Computed values

Ag2 Be1 Se4 Ti1 (space group I-42m) / DFT (PBEsol) / electron effective mass 2.30 m_0
RbCsSc2S4 (space group P-6m2) / evGW@r2SCAN / calculated bandgap energy 4.03 eV
Li4CuNCl2 (space group Immm) / HSE12s / calculated bandgap energy 2.73 eV
Mg3 S2 Se1 (space group Immm) / r2SCAN+D3(BJ) / atomic volume 18.2 Å³ per atom